DFT results

SnGeSi2O8 in P1; PBEsol0 (remark: doubtful: it includes the strain energy of another functional's geometry); energy of mixing from GeSiO4 and SnSiO4 in the C2 structure -0.671 meV/atom